First-principles data

With B2GP-PLYP-D3(BJ)//ωB97X-D3(BJ), we obtain for the appearance of F⁺ from gaseous SnF2(NH2) under electron impact (co-products: SnF(NH2) + 2 e⁻) (remark: not checked against measurements) a thermodynamic threshold (T = 0 K) of 20.20 eV.
With B2GP-PLYP-D3(BJ)//ωB97X-D3(BJ), we obtain for the gas-phase dissociative ionization e⁻ + InH2(NMe3) → InH2 + NMe3⁺ + 2 e⁻ (remark: not checked against measurements) a thermodynamic threshold (T = 0 K) of 8.54 eV.
With B2GP-PLYP-D3(BJ)//ωB97X-D3(BJ), we obtain for the gas-phase ion-pair formation e⁻ + Mg(thd) → Mg⁺ + thd⁻ + e⁻ (thd: 2,2,6,6-tetramethyl-3,5-heptanedionato) (remark: not checked against measurements) a thermodynamic threshold (T = 0 K) of 8.21 eV.
Calculations on the gas-phase dissociative ionization e⁻ + ScCl2(OEt) → ScCl(OEt) + Cl⁺ + 2 e⁻ with CCSD(T)//ωB97X-D3(BJ) (remark: not checked against measurements) yield a thermodynamic threshold (T = 0 K) of 18.22 eV.
Calculations on dissociative ionization of gaseous Pt(CO) to Pt + CO⁺ + 2 e⁻ by electron impact with CCSD(T)//ωB97X-D3(BJ) (remark: not checked against measurements; includes a large, rough spin-orbit shift; a ground state's spin is unsure) yield a thermodynamic threshold (T = 0 K) of 16.86 eV.
With r2SCAN-D4//ωB97X-D3(BJ), we obtain for the electron-induced heterolytic cleavage SFBr → SF⁺ + Br⁻ in the gas phase (remark: not checked against measurements) a thermodynamic threshold (T = 0 K) of 9.08 eV.
With PBE0-D3(BJ)//ωB97X-D3(BJ), we obtain for the gas-phase ion-pair formation e⁻ + Y(NH2)2 → Y(NH2)⁺ + NH2⁻ + e⁻ (remark: not checked against measurements) a thermodynamic threshold (T = 0 K) of 9.10 eV.
With ωB97M-V//ωB97X-D3(BJ), we obtain for the gas-phase dissociative ionization e⁻ + SiPh(OMe)3 → Si(OMe)3⁺ + Ph + 2 e⁻ (remark: not checked against measurements) a thermodynamic threshold (T = 0 K) of 10.63 eV.
With B2GP-PLYP-D3(BJ)//ωB97X-D3(BJ), we obtain for the gas-phase dissociative electron attachment e⁻ + MoO(Me-amd) → MoO + Me-amd⁻ (Me-amd: N,N'-dimethylacetamidinato) (remark: not checked against measurements) a thermodynamic threshold (T = 0 K) of 3.06 eV.
Calculations on the gas-phase dissociative ionization e⁻ + GaCl2(NEtMe) → GaCl2 + NEtMe⁺ (rearranged) + 2 e⁻ with ωB97M-V//ωB97X-D3(BJ) (remark: not checked against measurements) yield a thermodynamic threshold (T = 0 K) of 8.30 eV.
With B2GP-PLYP-D3(BJ)//ωB97X-D3(BJ), we obtain for the gas-phase dissociative ionization e⁻ + WO(NH2) → WO⁺ + NH2 + 2 e⁻ (remark: not checked against measurements) a thermodynamic threshold (T = 0 K) of 11.75 eV.
With ωB97M-V//ωB97X-D3(BJ), we obtain for the gas-phase dissociative ionization e⁻ + SiMe3 → SiMe2⁺ + CH3 + 2 e⁻ (remark: not checked against measurements) a thermodynamic threshold (T = 0 K) of 10.32 eV.